DFT results

CsAgO2 (No. 63); GGA-PBEsol; position of the strongest Raman peak above 50 cm⁻¹ 529 cm⁻¹; differential Raman cross-section per unit volume of the most intense peak above 50 cm⁻¹ 875.8 10⁻⁹ per cm and steradian; total Raman efficiency S_tot for shifts above 50 cm⁻¹ without LO lines 2317.5 10⁻⁹ per cm and steradian; fraction of the total integrated Raman intensity in the strongest peak 38 %; maximum zone-center phonon frequency without the nonanalytic correction 584 cm⁻¹
K2Na(SCN)3 (No. 146); r²SCAN (remark: with a line 92% as strong at 133 cm⁻¹); position of the strongest Raman peak above 50 cm⁻¹ 120 cm⁻¹
PtHfSe2S2 (No. 166); r²SCAN+D4; position of the strongest Raman peak above 50 cm⁻¹ 180 cm⁻¹; differential Raman cross-section per unit volume of the most intense peak above 50 cm⁻¹ 8418.0 10⁻⁹ per cm and steradian; total Raman efficiency S_tot for shifts above 50 cm⁻¹ without LO lines 12849.6 10⁻⁹ per cm and steradian; fraction of the total integrated Raman intensity in the strongest peak 66 %; maximum zone-center phonon frequency without the nonanalytic correction 323 cm⁻¹
SrAg2S2 (No. 164); r²SCAN; position of the strongest Raman peak above 50 cm⁻¹ 64 cm⁻¹; differential Raman cross-section per unit volume of the most intense peak above 50 cm⁻¹ 1189.7 10⁻⁹ per cm and steradian; total Raman efficiency S_tot for shifts above 50 cm⁻¹ without LO lines 2555.8 10⁻⁹ per cm and steradian; fraction of the total integrated Raman intensity in the strongest peak 47 %; maximum zone-center phonon frequency without the nonanalytic correction 258 cm⁻¹